Computed values

[LAK on r2SCAN geometries] InGaZnO₄ in the amorphous state, O atom (bonded to 2 Ga and 1 Zn; 3.25 Å from the defect) at an O vacancy (charge 0; the missing O was bonded to 2 In and 1 Zn; nearest metals In at 1.8 Å, In at 1.8 Å, Zn at 2.9 Å, Zn at 3.4 Å and Ga at 3.6 Å) (remark: such values missed their lab check; a learned potential made the glass): ¹⁷O QCC (C_Q) = 5.69 MHz